C15 Cr2Ta, Ru-on-Cr substitution (Ru_Cr), 1 in every 16 substituted by HSE06 → density of states N(E) averaged over approximately EF ± 0.4 eV 0.701 states/eV per atom
MoWNbS6 [P3m1, trigonal] by LDA → density of states N(E) averaged over approximately EF ± 0.4 eV 0.259 states/eV per atom